compound	system	method	remark	initial-state Zn 1s binding-energy shift (relative to its element's mean in the defect-free film) [eV]	initial-state Zn 1s binding-energy shift (relative to the same atom without the defect) [eV]
amorphous In-Zn mixed oxide with a molar In-to-Zn ratio of 1:5	Zn atom (bonded to 4 O; 3.51 Å from the defect) at an O vacancy (charge 0; the missing O was bonded to 1 In and 3 Zn; nearest metals Zn at 1.5 Å, Zn at 2.0 Å, Zn at 2.4 Å, In at 2.5 Å and Zn at 3.1 Å)	r²SCAN	not checked against measurements; a learned potential made the glass; with the core hole its sign may differ	-0.12	0.05
amorphous 2:1:3 indium-gallium-zinc oxide	Zn atom (bonded to 4 O; 3.13 Å from the defect) at an O vacancy holding one H (charge -1; as H on metal; the missing O was bonded to 1 In, 1 Ga and 1 Zn; nearest metals Zn at 1.7 Å, Ga at 1.7 Å, In at 2.3 Å, In at 2.8 Å and Zn at 3.2 Å)	r²SCAN	not checked against measurements; a learned potential made the glass; it may ionize in a larger cell; metals trap two of the electrons, and in HSE06 such forms are almost never as stable as charge +1; without the cell's charged background, about 0.2 eV higher per unit of positive charge; with the core hole its sign may differ	0.14	-0.12
amorphous Ga-Zn mixed oxide with a molar Ga-to-Zn ratio of 1:5	Zn atom (bonded to 4 O; 3.79 Å from the defect) at an O vacancy holding one H (charge -1; as H on metal; the missing O was bonded to 4 Zn; nearest metals Zn at 1.9 Å, Zn at 2.0 Å, Zn at 2.1 Å, Zn at 2.2 Å and Zn at 3.4 Å)	r²SCAN	not checked against measurements; a learned potential made the glass; it may ionize in a larger cell; metals trap two of the electrons, and in HSE06 such forms are almost never as stable as charge +1; without the cell's charged background, about 0.2 eV higher per unit of positive charge; with the core hole its sign may differ	0.07	0.23
amorphous In-Zn mixed oxide with a molar In-to-Zn ratio of 1:2	Zn atom (bonded to 4 O; 3.56 Å from the defect) at an O vacancy (charge +2; the missing O was bonded to 1 In and 3 Zn; nearest metals Zn at 2.3 Å, In at 2.4 Å, Zn at 2.8 Å, Zn at 2.9 Å and Zn at 3.0 Å)	r²SCAN	not checked against measurements; a learned potential made the glass; without the cell's charged background, about 0.2 eV higher per unit of positive charge; with the core hole its sign may differ	0.10	0.35